| Formula | System | Functional | Remark | Result |
|---|---|---|---|---|
| α-cristobalite SiO2(101) with a single-silanol density of 4.9 nm⁻² | reaction O-SnBr3* + NH3 → O-SnBr2(NH2)* + HBr (co-reactant's ligand exchange; following O-H* + SnBr4 → O-SnBr3* + HBr; the grafted Sn is bonded to one O of the surface), in-plane supercell area of 1.63 nm² | HSE06-D3(BJ)//r2SCAN+rVV10 with a ωB97M-V cluster correction | not checked against measurements | adsorption energy before reaction (negative if bound) -1.21 eV; reaction energy (from the separated reactants to the separated products) 0.74 eV; reaction energy (from the separated reactants to the adsorbed products, before desorption) 0.36 eV; desorption energy of the gaseous product 0.38 eV |
| Ge(110):H (1 H per top Ge) | etch step (*Ge)(*GeH)2Ge(CH3) + HF(g) → (*Ge)(*GeH)GeF(CH3) + *GeH2 (HF breaking the Ge-Ge chain bond), simulation cell of 1.36 nm² | HSE06-D3(BJ)//r2SCAN+rVV10 with a ωB97M-V cluster correction | not checked against measurements | adsorption energy before reaction (negative if bound) -0.16 eV; reaction energy (from the separated reactants to the product) 0.73 eV |
| silicon (100)-(2×1) with a single chlorine on each dimer atom | etch step (*Si)2(*SiCl)GeCl + Cl(g) → (*Si)(*SiCl)GeCl2 + *Si• (Cl• breaking the Ge-Si back bond, from the Ge side; Ge in place of the reacting Si atom), surface area of 1.18 nm² per cell | rev-vdW-DF2//r2SCAN+rVV10 | not checked against measurements; without the halogen atom's spin-orbit coupling | adsorption energy before reaction (negative if bound) -0.44 eV; reaction energy (from the separated reactants to the product) -1.23 eV |
| otherwise H-passivated 3C-SiC(001)-2×1 | reaction NH3(g) → NH2* + H* (dissociative adsorption) at the two atoms of one dimer (bare Si and bare Si), A = 1.52 nm² per surface cell | r2SCAN+rVV10 | not checked against measurements | adsorption energy before reaction (negative if bound) -1.79 eV; reaction energy (from the separated reactants to the product) -3.50 eV |
| (0001) surface of β-Si3N4 covered by 6.0 NH2 and 6.0 NH per nm² | reaction Ni(CO)4 → Ni(CO)3* + CO (neutral ligand's displacement), A = 1.50 nm² per surface cell | ωB97M-V//r2SCAN+rVV10 | not checked against measurements | adsorption energy before reaction (negative if bound) -0.42 eV; reaction energy (from the separated reactants to the separated products) 0.32 eV; reaction energy (from the separated reactants to the separated products, at the best site found) 0.11 eV; reaction energy (from the separated reactants to the adsorbed products, before desorption) 0.24 eV; desorption energy of the gaseous product 0.08 eV |